Calculated properties

When monoclinic La$_{2}$InS$_{4}$Cl in C2/m is calculated with r2SCAN, the mean distance from La to its 3 nearest neighbours is 2.894 Å.